formula; space group; case; method; lattice constant a [Å]; lattice constant c [Å]; density [g/cm³]; mean distance to the nearest neighbour [Å]; shortest distance from Cu to its first shell of neighbours [Å]; longest distance from Cu to its first shell of neighbours [Å]
2H-CuInO2; P63/mmc; +1.2% biaxial strain in the (0001) plane; PBE; 3.400; 11.56; 6.037; 1.939; 1.844; 1.844